Calculated properties

Q: What does r2SCAN+rVV10 give for the Cu(111)/double-layer graphene coincidence interface containing Sn (substituting on the most open Cu site, one solute atom per 0.66 nm², matched at 12:13 surface cells, rotated by 16.1°, graphene strained by -1.5% and -1.5%) (remark: not checked against measurements; an idealized interface, with no sites tried inside the graphene)?
A: The segregation energy from a substitutional site in bulk Cu (negative if bound) is -1.19 eV.

Q: What does r²SCAN give for Mn at the coincidence heterointerface formed by Ta-terminated trigonal Ta₂N(0001) and Cu(111) (solute at the most compressed of the Cu sites, 0.72 nm² of interface per solute, matching 13:9 surface unit cells, rotated 13.9°, Ta₂N at -1.2% and -1.2% strain) (remark: not checked against measurements; an idealized interface, with no sites tried inside the Ta2N)?
A: The segregation energy from a substitutional site in bulk Cu (negative if bound) is 0.31 eV.

Q: What does RPBE give for Cl at the fcc Cu Σ9 (221)[11̄0] symmetric tilt GB (solute concentration at the boundary of 1 atom/0.77 nm²) (remark: the same calculation in r2SCAN missed its lab check)?
A: The segregation energy from a substitutional site in bulk Cu (negative if bound) (most stable site) is -0.64 eV.

Q: What does r²SCAN give for Ta at the Cu/β-Si₃N₄ coincidence phase boundary, (111) plane of Cu against (0001) plane of β-Si₃N₄ (Cu replaced by a solute atom 0.7 Å from the interface, coverage one solute per 0.50 nm², 9 and 1 surface cells matched, relative rotation 0°, Si₃N₄ strained -0.3% and -0.3%) (remark: not checked against measurements; an idealized interface, with no sites tried inside the Si3N4)?
A: The segregation energy from a substitutional site in bulk Cu (negative if bound) is -0.67 eV.

Task: estimate the r²SCAN result for Al at the Cu/rock-salt TaN coincidence interface (Cu(111) ∥ TaN(111), Ta-terminated) (solute at the most compressed of the Cu sites, 0.72 nm² of interface per solute, matching 13:9 surface unit cells, rotated 13.9°, TaN at -2.3% and -2.3% strain) (remark: not checked against measurements; an idealized interface, with no sites tried inside the TaN; the partner has distorted).
Answer: segregation energy from a substitutional site in bulk Cu (negative if bound) 0.17 eV

Task: estimate the r²SCAN result for ruthenium at the coincidence-lattice interface between Cu(111) and the N-terminated (0001̄) face of wurtzite-structure AlN (most open Cu site, solute density 1/0.72 nm⁻², coincidence cell 13:9, twist 13.9°, ε(AlN) = -2.2%, -2.2%) (remark: not checked against measurements; an idealized interface, with no sites tried inside the AlN).
Answer: segregation energy from a substitutional site in bulk Cu (negative if bound) 0.58 eV

Q: What does PBEsol give for bismuth at the coincidence-lattice interface of copper (111) with the nitrogen-terminated (111) face of TiN (areal solute density 1/0.66 nm⁻², commensurate 4:3 surface cells, θ = 30°, ε(TiN) = -2.4%, -2.4%) (remark: not checked against measurements; an idealized interface, with no sites tried inside the TiN)?
A: The segregation energy from a substitutional site in bulk Cu (negative if bound) (most stable site) is 0.10 eV.

Task: estimate the r²SCAN result for Sn at the Cu(111)/α-Al₂O₃(0001) coincidence interface with Al-terminated α-Al₂O₃ (Cu replaced by a solute atom 1.4 Å from the interface, coverage one solute per 0.72 nm², 13 and 4 surface cells matched, relative rotation 13.9°, Al₂O₃ strained -4.2% and -4.2%) (remark: not checked against measurements; an idealized interface, with no sites tried inside the Al2O3; the cell's two interfaces act on each other across the thin layer).
Answer: segregation energy from a substitutional site in bulk Cu (negative if bound) -0.55 eV